Simulation summary

Within r²SCAN+rVV10, the etch step (*O)Si(OH)3 + H2O(g) + H2O(g) → *OH + H2O(g) + Si(OH)4(g) (H2O breaking the last Si-O back bond, with a second H2O as the proton's relay; once the site has reacted with 2 H2O) on a-SiO<sub>2</sub> slab carrying 1.4 free OH per nm² of surface (scission of the 1.64 Å bond at the Si with starting Si-O bonds of 1.62, 1.63, 1.63 and 1.64 Å, in-plane cell area 1.45 nm²) (remark: one patch of a glass that a learned potential made; one site of one small amorphous model; the surface is metastable, as it has a lower form) is found to have a change in outward dipole moment per cell after the reaction step and removal of any gaseous product, relative to the surface before the step of 0.16 e Å.

Within HSE06 hybrid DFT, Ba<sub>Hf</sub>–N<sub>O</sub> in m-HfO<sub>2</sub> (charge +2, spin 1/2, on the O site with 3 Hf at a mean 2.08 Å, about C1 symmetry, nucleus: O with 1 N at 1.36 Å, 2 Hf at 2.15 to 2.27 Å and 1 Ba at 2.54 Å, 1.36 Å from the atom with the most spin) is found to have a ¹⁷O A-tensor eigenvalue of smallest magnitude of 9.20 MHz, a ¹⁷O A-tensor eigenvalue of intermediate magnitude of 12.6 MHz, a largest-magnitude principal value of the ¹⁷O hyperfine tensor of -66.4 MHz and an A<sub>iso</sub>^core(¹⁷O) of 19.2 MHz.